| Compound | Space group | Method | Remark | Energy of mixing ΔE_mix (reference states: BaSbAs₂ and BaSbP₂, both in space group C2/m) [meV per atom] |
|---|---|---|---|---|
| BaSbAsP | C2, No. 5 | WC | doubtful: it includes the strain energy of another functional's geometry | 9.263 |